First-principles data

rhombohedral C2SiTa (space group R3m, no. 160), (11-20)-oriented surface, t_film = 6.4 Å / PBEsol / ionisation energy 4.31 eV
Si-I, (111)-oriented surface, 9.4 Å thick hydrogen-passivated film / PBE / ionisation energy 4.81 eV
monoclinic BaS3Se (space group P2_1/m, no. 11), (001)-oriented surface, t_film = 13.6 Å / HSE06@PBE / ionisation energy 5.53 eV
CdI2-type HfSe2, free-standing 2D crystal, 3L / rev-vdW-DF2 / ionisation energy 5.64 eV